compound	space group	case	theory	remark	result
cubic gallium monoarsenide	No. 216	Be_Ga at the As core of the 30° Shockley partial dislocation, Burgers vector 1/6⟨112⟩, line along ⟨110⟩, glide plane (111), core structure: glide set, with its core atoms paired along the line, one defect per 16.0 Å of line	r2SCAN meta-GGA	this method missed its lab check in Si; includes the potential of a charged line, which depends on the cell	binding energy to the dislocation in charge state -1 (positive = attractive) 0.24 eV
Mo	Im-3m	Fe on Mo's site at the 1/2⟨111⟩ screw dislocation, Burgers vector 1/2⟨111⟩, line along ⟨111⟩, one defect per 8.1 Å of line	r2SCAN on PBEsol geometries	this method missed its lab check in other metals	binding energy to the dislocation (positive = attractive) 0.40 eV
cubic elemental rhodium	No. 225	N interstitial at the 60° 1/2⟨110⟩ dislocation, Burgers vector 1/2⟨110⟩, line along ⟨110⟩, glide plane (111), one defect per 8.0 Å of line	r2SCAN on PBEsol geometries	this method missed its lab check in other metals	binding energy to the dislocation (positive = attractive) 1.18 eV
hexagonal gallium mononitride	No. 186	P_N at an a-type edge threading dislocation, Burgers vector 1/3⟨11-20⟩, line along [0001], glide plane (1-100), core structure: 5/7 ring, one defect per 10.4 Å of line	HSE06 on r2SCAN geometries	the same calculation in r2SCAN missed its lab check in Si	E_bind to the dislocation, positive when bound, E_F at 51% of E_g from the valence band maximum, q_core = +1 and q_bulk = 0 2.92 eV; binding energy to the dislocation in charge state +1 (positive = attractive) 4.51 eV; binding energy to the dislocation in charge state 0 (positive = attractive) 2.77 eV
hexagonal carborundum	No. 186	F substituting for C at the Si-core basal-plane 90° Shockley partial, 4H polytype, Burgers vector 1/3⟨1-100⟩, line along ⟨11-20⟩, glide plane (0001), core structure: glide set, with the double-period reconstruction, one defect per 12.3 Å of line	HSE06 on r2SCAN geometries	the same calculation in r2SCAN missed its lab check in Si	dislocation binding energy for a Fermi level 0.6 eV above the valence band maximum, positive if attractive 1.28 eV; dislocation binding energy for a Fermi level 2.91 eV above the valence band maximum, positive if attractive 3.55 eV
cubic elemental silicon	No. 227	interstitial carbon atom at a 90° Shockley partial dislocation, Burgers vector 1/6⟨112⟩, line along ⟨110⟩, glide plane (111), core structure: glide set, with the single-period reconstruction, one defect per 15.4 Å of line	r2SCAN meta-GGA	this method missed its lab check	binding energy to the dislocation in charge state 0 (positive = attractive) 2.16 eV; binding energy to the dislocation in charge state -1 (positive = attractive) 2.38 eV
cubic copper	No. 225	yttrium replacing copper at the pure edge (1/2)⟨110⟩ dislocation, Burgers vector 1/2⟨110⟩, line along ⟨112⟩, glide plane (111), one defect per 8.7 Å of line	RPBE on PBEsol geometries	the same calculation in r2SCAN missed its lab check	binding energy to the dislocation (positive = attractive) 0.77 eV
cubic columbium	No. 229	Nb-site Mn impurity at the screw dislocation (b = 1/2⟨111⟩), Burgers vector 1/2⟨111⟩, line along ⟨111⟩, one defect per 8.5 Å of line	RPBE on PBEsol geometries	the same calculation in r2SCAN missed its lab check in other metals; only the best place tried, as it's hardly bound or is repelled	binding energy to the dislocation (positive = attractive) 0.01 eV
hexagonal elemental ruthenium	No. 194	O interstitial at a basal ⟨a⟩ edge dislocation, Burgers vector 1/3⟨11-20⟩, line along ⟨1-100⟩, glide plane (0001), one defect per 9.3 Å of line	RPBE on PBEsol geometries	the same calculation in r2SCAN missed its lab check in other metals	binding energy to the dislocation (positive = attractive) 2.42 eV
cubic germanium	No. 227	cobalt replacing germanium at the Shockley partial of 90° character, Burgers vector 1/6⟨112⟩, line along ⟨110⟩, glide plane (111), core structure: glide set, with the double-period reconstruction, one defect per 16.1 Å of line	HSE06 on r2SCAN geometries	the same calculation in r2SCAN missed its lab check in Si; an electronic state is unsure	E_b to the dislocation (E_b > 0 attractive), E_F at midgap, q_core = -1, q_bulk = -2 0.80 eV; binding energy to the dislocation in charge state -1 (positive = attractive) 0.94 eV; binding energy to the dislocation in charge state -2 (positive = attractive) 0.51 eV
W	Im-3m	interstitial H at the 1/2⟨111⟩ 71° mixed dislocation, Burgers vector 1/2⟨111⟩, line along ⟨111⟩, glide plane (110), one defect per 8.2 Å of line	DFT (PBEsol)	the same calculation in r2SCAN missed its lab check	binding energy to the dislocation (positive = attractive) 0.90 eV
cubic metallic silver	No. 225	silicon replacing silver at the pure edge (1/2)⟨110⟩ dislocation, Burgers vector 1/2⟨110⟩, line along ⟨112⟩, glide plane (111), one defect per 9.9 Å of line	DFT (PBEsol)	the same calculation in r2SCAN missed its lab check	binding energy to the dislocation (positive = attractive) 0.24 eV
cubic iridium	No. 225	C on an interstitial site at the 90° (edge) 1/2⟨110⟩ dislocation, Burgers vector 1/2⟨110⟩, line along ⟨112⟩, glide plane (111), one defect per 9.4 Å of line	DFT (PBEsol)	the same calculation in r2SCAN missed its lab check in other metals	binding energy to the dislocation (positive = attractive) 1.61 eV
cubic indium monophosphide	No. 216	Be_In at the P core of the 30° Shockley partial dislocation, Burgers vector 1/6⟨112⟩, line along ⟨110⟩, glide plane (111), core structure: glide set, with its core atoms paired along the line, one defect per 16.7 Å of line	r2SCAN meta-GGA	this method missed its lab check in Si; includes the potential of a charged line, which depends on the cell	dislocation binding energy for a Fermi level 0.49 eV above the valence band maximum, positive if attractive 0.28 eV; dislocation binding energy for a Fermi level 0.99 eV above the valence band maximum, positive if attractive 0.28 eV
hexagonal aluminium nitride	No. 186	Al vacancy at the threading screw (c-type) dislocation, Burgers vector [0001], line along [0001], lowest core structure found, one defect per 10.0 Å of line	dielectric-dependent r2SCAN hybrid on r2SCAN geometries	the same calculation in r2SCAN missed its lab check in Si; the core shifts or is rebuilt, so it depends on the defects' spacing	E_b to the dislocation (E_b > 0 attractive), E_F at midgap, q_core = +1, q_bulk = -2 6.19 eV
hexagonal cobalt metal	No. 194	oxygen interstitial at an ⟨a⟩ edge dislocation with {10-10} glide plane, Burgers vector 1/3⟨11-20⟩, line along [0001], glide plane (1-100), one defect per 8.2 Å of line	RPBE	the same calculation in r2SCAN missed its lab check in other metals	binding energy to the dislocation (positive = attractive) 1.07 eV
cubic elemental tantalum	No. 229	Ta-site W impurity at the screw dislocation (b = 1/2⟨111⟩), Burgers vector 1/2⟨111⟩, line along ⟨111⟩, one defect per 8.5 Å of line	r2SCAN on PBEsol geometries	this method missed its lab check; only the best place tried, as it's hardly bound or is repelled	binding energy to the dislocation (positive = attractive) -0.01 eV